Computed values

| Compound | Space group | Method | Result |
|---|---|---|---|
| MgGaCrO4 | P4122 | r2SCAN+U | MFP above which phonons contribute half of κ_L at 300 K from the Boltzmann transport equation with r²SCAN+U 221.7 nm; four-phonon scattering fraction for heat-carrying modes at 300 K from the Boltzmann transport equation with r2SCAN+U 2.0 % |
| FeGd3O6 | No. 36 | r2SCAN+U | MFP above which phonons contribute half of κ_L at 300 K from the Boltzmann transport equation with r²SCAN+U 60.2 nm; four-phonon scattering fraction for heat-carrying modes at 300 K from the Boltzmann transport equation with r2SCAN+U 5.0 % |
| Mn3Cd2O8 | No. 12 | r2SCAN+U | MFP above which phonons contribute half of κ_L at 300 K from the Boltzmann transport equation with r²SCAN+U 63.3 nm; four-phonon scattering fraction for heat-carrying modes at 300 K from the Boltzmann transport equation with r2SCAN+U 5.0 % |
| nickel monoxide | No. 225 | r2SCAN+U | MFP above which phonons contribute half of κ_L at 300 K from the Boltzmann transport equation with r²SCAN+U 161.3 nm; four-phonon scattering fraction for heat-carrying modes at 300 K from the Boltzmann transport equation with r2SCAN+U 8.8 % |
| Hg2NiTeO6 | R-3 | r2SCAN+U | MFP above which phonons contribute half of κ_L at 300 K from the Boltzmann transport equation with r²SCAN+U 41.6 nm; four-phonon scattering fraction for heat-carrying modes at 300 K from the Boltzmann transport equation with r2SCAN+U 19.9 % |
| WCu2O5 | No. 12 | r2SCAN+U | MFP above which phonons contribute half of κ_L at 300 K from the Boltzmann transport equation with r²SCAN+U 7.1 nm; four-phonon scattering fraction for heat-carrying modes at 300 K from the Boltzmann transport equation with r2SCAN+U 26.4 % |
| MnLaSbO6 | No. 149 | r2SCAN+U | MFP above which phonons contribute half of κ_L at 300 K from the Boltzmann transport equation with r²SCAN+U 29.2 nm; four-phonon scattering fraction for heat-carrying modes at 300 K from the Boltzmann transport equation with r2SCAN+U 5.0 % |
| Ni4MgO8 | No. 166 | r2SCAN+U | MFP above which phonons contribute half of κ_L at 300 K from the Boltzmann transport equation with r²SCAN+U 76.6 nm; four-phonon scattering fraction for heat-carrying modes at 300 K from the Boltzmann transport equation with r2SCAN+U 2.8 % |
| NiAs2O4 | No. 135 | r2SCAN+U | MFP above which phonons contribute half of κ_L at 300 K from the Boltzmann transport equation with r²SCAN+U 51.8 nm; four-phonon scattering fraction for heat-carrying modes at 300 K from the Boltzmann transport equation with r2SCAN+U 13.0 % |
| MgNiP4O12 | C2/c | r2SCAN+U | MFP above which phonons contribute half of κ_L at 300 K from the Boltzmann transport equation with r²SCAN+U 19.3 nm; four-phonon scattering fraction for heat-carrying modes at 300 K from the Boltzmann transport equation with r2SCAN+U 23.3 % |
| Sr2NiSe3O9 | No. 2 | r2SCAN+U | MFP above which phonons contribute half of κ_L at 300 K from the Boltzmann transport equation with r²SCAN+U 16.0 nm; four-phonon scattering fraction for heat-carrying modes at 300 K from the Boltzmann transport equation with r2SCAN+U 17.1 % |
| cupric phosphate | No. 2 | r2SCAN+U | MFP above which phonons contribute half of κ_L at 300 K from the Boltzmann transport equation with r²SCAN+U 21.5 nm; four-phonon scattering fraction for heat-carrying modes at 300 K from the Boltzmann transport equation with r2SCAN+U 15.8 % |
| RbCrV2O7 | P2/c | r2SCAN+U | MFP above which phonons contribute half of κ_L at 300 K from the Boltzmann transport equation with r²SCAN+U 19.2 nm; four-phonon scattering fraction for heat-carrying modes at 300 K from the Boltzmann transport equation with r2SCAN+U 9.5 % |
| CoZn2TeO6 | No. 15 | r2SCAN+U | MFP above which phonons contribute half of κ_L at 300 K from the Boltzmann transport equation with r²SCAN+U 115.5 nm; four-phonon scattering fraction for heat-carrying modes at 300 K from the Boltzmann transport equation with r2SCAN+U 5.2 %; enhancement of lattice thermal conductivity by isotopic purification at 300 K (r2SCAN+U) 1.17 % |
| Fe8Co3ZnO16 | No. 115 | r2SCAN+U | MFP above which phonons contribute half of κ_L at 300 K from the Boltzmann transport equation with r²SCAN+U 187.3 nm; four-phonon scattering fraction for heat-carrying modes at 300 K from the Boltzmann transport equation with r2SCAN+U 4.5 % |
| MgVO3 | Cmcm | r2SCAN+U | MFP above which phonons contribute half of κ_L at 300 K from the Boltzmann transport equation with r²SCAN+U 58.5 nm; four-phonon scattering fraction for heat-carrying modes at 300 K from the Boltzmann transport equation with r2SCAN+U 22.6 % |
| CuV5O12 | C2 | r2SCAN+U | MFP above which phonons contribute half of κ_L at 300 K from the Boltzmann transport equation with r²SCAN+U 2.4 nm; four-phonon scattering fraction for heat-carrying modes at 300 K from the Boltzmann transport equation with r2SCAN+U 28.6 %; enhancement of lattice thermal conductivity by isotopic purification at 300 K (r2SCAN+U) 0.08 % |
| MoVCrO7 | No. 2 | r2SCAN+U | MFP above which phonons contribute half of κ_L at 300 K from the Boltzmann transport equation with r²SCAN+U 5.8 nm; four-phonon scattering fraction for heat-carrying modes at 300 K from the Boltzmann transport equation with r2SCAN+U 28.5 %; enhancement of lattice thermal conductivity by isotopic purification at 300 K (r2SCAN+U) 0.34 % |
| NiNb2O6 | Pbcn | r2SCAN+U | MFP above which phonons contribute half of κ_L at 300 K from the Boltzmann transport equation with r²SCAN+U 39.1 nm; four-phonon scattering fraction for heat-carrying modes at 300 K from the Boltzmann transport equation with r2SCAN+U 3.0 % |
| MoAlO4 | No. 65 | r2SCAN+U | MFP above which phonons contribute half of κ_L at 300 K from the Boltzmann transport equation with r²SCAN+U 32.4 nm; four-phonon scattering fraction for heat-carrying modes at 300 K from the Boltzmann transport equation with r2SCAN+U 4.6 %; ratio of polycrystalline (50 nm grains) to single-crystal lattice thermal conductivity at 300 K in r2SCAN+U 54.6 % |
| Cu2NiTeO6 | I212121 | r2SCAN+U | MFP above which phonons contribute half of κ_L at 300 K from the Boltzmann transport equation with r²SCAN+U 16.0 nm; four-phonon scattering fraction for heat-carrying modes at 300 K from the Boltzmann transport equation with r2SCAN+U 17.8 % |
| Ta2NiMg2O8 | No. 15 | r2SCAN+U | MFP above which phonons contribute half of κ_L at 300 K from the Boltzmann transport equation with r²SCAN+U 39.7 nm; four-phonon scattering fraction for heat-carrying modes at 300 K from the Boltzmann transport equation with r2SCAN+U 5.0 % |
| double perovskite UNiSr2O6 | - | r2SCAN+U | MFP above which phonons contribute half of κ_L at 300 K from the Boltzmann transport equation with r²SCAN+U 27.5 nm; four-phonon scattering fraction for heat-carrying modes at 300 K from the Boltzmann transport equation with r2SCAN+U 6.5 % |
| gadolinium orthochromite | No. 62 | r2SCAN+U | MFP above which phonons contribute half of κ_L at 300 K from the Boltzmann transport equation with r²SCAN+U 96.5 nm; four-phonon scattering fraction for heat-carrying modes at 300 K from the Boltzmann transport equation with r2SCAN+U 5.5 % |